DFT results

Within rev-vdW-DF2, CH3F* → CH3* + F*, Al/Cu-terminated η2-CuAl(001), axes b < c < a is found to have a r(C···F) of the scissile bond in the transition structure of 1.80 angstrom, an imaginary frequency of the transition state (magnitude, rigid slab) of 549 cm-1, a net atomic Bader charges summed over the adsorbate in the transition state of -0.41 e and a zero-point energy correction to the forward activation energy of -0.10 eV.